First-principles data

compound, symmetry, case, method, remark, surface formation energy [J m⁻²], lab value
hexagonal SiC, "P63/mmc, hexagonal", "(10-10) facet, 12.5 Å film", PW91, doubtful: it includes the strain energy of another functional's geometry, 2.95, "SiC (hexagonal, P63mc): mean surface energy = 3 J/m²"
beta-GaN, -, "(110) facet, 4.8 Å film", PBEsol, doubtful: it includes the strain energy of another functional's geometry, 2.04, -
orthorhombic WGeSi, "Cmcm, orthorhombic", "(001) facet, 4.6 Å film", PET-MAD-S 1.6 (machine-learned potential), -, 1.83, -
monoclinic LaBO3, -, "(010) facet, 10.3 Å film", r2SCAN, doubtful: it includes the strain energy of another functional's geometry, 1.16, -
MnP-type NiGe, -, "(100) facet, 8.1 Å film", MACE-MPA-0 (machine-learned potential), -, 1.57, -
trigonal InScNBi, "P3m1, trigonal", "(11-20) facet, 5.3 Å film", revPBE, doubtful: it includes the strain energy of another functional's geometry, -0.22, -
In2Al2N3P, Cm, "(010) surface, 8.8 Å film", PBE+D3(BJ), doubtful: it includes the strain energy of another functional's geometry, 1.19, -
pyrite CuS2, -, "(001) facet, 8.6 Å film", PET-OMat-S (machine-learned potential), -, 0.15, -
tetragonal LuTiN2, "P4/mmm, tetragonal", "(110) facet, 4.5 Å film", PBE, -, 1.07, -
monoclinic Ga4AsSb3, "Cm, monoclinic", "(010) facet, 4.3 Å film", PBEsol, -, 0.47, -
Na2CdSnS4, I-42m, "(001) surface, 13.1 Å film", PBE+D3(BJ), doubtful: it includes the strain energy of another functional's geometry, 0.89, -
cubic Ni2AuSn, "Fm-3m, cubic", "(110) facet, 6.5 Å film", PBE, doubtful: it includes the strain energy of another functional's geometry, 0.94, -
Al3Co, Pm-3m, "(111) surface, 6.5 Å film", LDA, -, 1.07, -
trigonal MgZnSSe, "P3m1, trigonal", "(11-20) facet, 4.0 Å film", PBE, -, 0.28, -
Nb, -, "(001) facet, 14.7 Å film", WC, doubtful: it includes the strain energy of another functional's geometry, 2.58, "Nb (Im-3m): mean surface energy = 2.1 J/m² (high temperature, near melting point)"
hexagonal Li2AgP, "P63/mmc, hexagonal", "(0001) facet, 15.3 Å film", PW91, -, 0.44, -